DFT results

crystal & space group & method & net spin moment [μB per atom] \\
\hline
Mo$_{3}$Sc & No. 129 & r²SCAN & 0.00 \\
Hf$_{4}$Lu$_{2}$BaS$_{12}$ & No. 12 & r²SCANh & 0.00 \\
ordered Ga$_{0.375}$Al$_{0.625}$N & No. 217 & r²SCAN & 0.00 \\
SnPd$_{6}$La & No. 225 & r²SCAN & 0.00 \\